At the rigid-ion Morse (force field) level, ordered Mg<sub>0.2</sub>Zn<sub>0.8</sub>O in R-3m (sheared by +3.38% between the [0001] and [11-20] axes) shows an E<sub>strain</sub> of 3.470 meV per atom and a shear stress of 3.603 GPa.
According to PET-OMat-S (machine-learned potential), InAlPSb in R3m (-2.4% isotropic strain within the (0001) plane) has an E<sub>strain</sub> of 8.856 meV per atom and a mean biaxial stress (tension positive) of -2.131 GPa.
At the PET-OMat-S (machine-learned potential) level, kalsilite (KAlSiO4) in P63 (-1% biaxial strain in the (0001) plane) shows an E<sub>strain</sub> of 1.140 meV per atom and a mean biaxial stress (tension positive) of -1.242 GPa.
According to SevenNet-0 (machine-learned potential), TaSbO<sub>5</sub> in Pm (+1.6% isotropic strain within the (100) plane) (remark: doubtful) has an E<sub>strain</sub> of 8.020 meV per atom and a mean biaxial stress (tension positive) of 5.647 GPa.
According to PET-MAD-S 1.6 (machine-learned potential), α-NaS in P-62m (+3% uniaxial strain along [11-20]) has an E<sub>strain</sub> of 2.831 meV per atom and a uniaxial stress (tension positive) of 1.385 GPa.
According to DFT-PBE, CdSnO<sub>3</sub> in C2/m (-3% isotropic strain within the (001) plane) has an E<sub>strain</sub> of 12.20 meV per atom and a mean biaxial stress (tension positive) of -4.464 GPa.
At the PET-MAD-S 1.6 (machine-learned potential) level, YSc in P-6m2 (-1.2% biaxial strain in the (0001) plane) shows an E<sub>strain</sub> of 2.391 meV per atom and a mean biaxial stress (tension positive) of -1.104 GPa.
At the PET-OMat-S (machine-learned potential) level, InAl<sub>2</sub>N<sub>3</sub> in P3m1 (uniaxially strained by +3% along [11-20]) shows an E<sub>strain</sub> of 7.696 meV per atom and a uniaxial stress (tension positive) of 6.455 GPa.
At the DFT-PBE level, Zn<sub>4</sub>WO<sub>7</sub> in F-43m (+2% isotropic strain within the (111) plane) (remark: doubtful: it includes the strain energy of another functional's geometry) shows an E<sub>strain</sub> of -15.53 meV per atom.
At the MACE-MPA-0 (machine-learned potential) level, CoNi3GeSi3 in Pm (+4.5% shear strain between [100] and [010]) shows an E<sub>strain</sub> of 9.528 meV per atom and a shear stress of 5.487 GPa.
At the DFT-PBE level, ordered HgSe<sub>0.4</sub>Te<sub>0.6</sub> in R3m (+1% isotropic strain within the (001) plane) shows an E<sub>strain</sub> of 1.428 meV per atom and a mean biaxial stress (tension positive) of 0.664 GPa.
At the rigid-ion Morse (force field) level, Si<sub>2</sub>GeO<sub>6</sub> in C222 (-3% isotropic strain within the (100) plane) shows an E<sub>strain</sub> of 15.79 meV per atom and a mean biaxial stress (tension positive) of -5.601 GPa.
At the Stillinger-Weber (force field) level, ordered CdSe<sub>0.5</sub>Te<sub>0.5</sub> in R3m (+3% (0001) biaxial strain, out-of-plane dimension fixed) shows an E<sub>strain</sub> of 18.51 meV per atom and a mean biaxial stress (tension positive) of 3.080 GPa.
According to PET-MAD-S 1.6+D3(BJ) (machine-learned potential), AgNO2 in Imm2 (+1.2% uniaxial strain along [100]) has an E<sub>strain</sub> of 0.109 meV per atom and a uniaxial stress (tension positive) of 0.263 GPa.
According to PET-OMAD-S (machine-learned potential), MnFeNi in P3m1 (+5.4% shear strain between [0001] and [1-100]) has an E<sub>strain</sub> of 11.25 meV per atom and a shear stress of 6.688 GPa.
According to PBE+D3(BJ), rutile SnO<sub>2</sub> (+2% (001) biaxial strain, out-of-plane dimension fixed) has an E<sub>strain</sub> of 10.79 meV per atom and a mean biaxial stress (tension positive) of 6.700 GPa.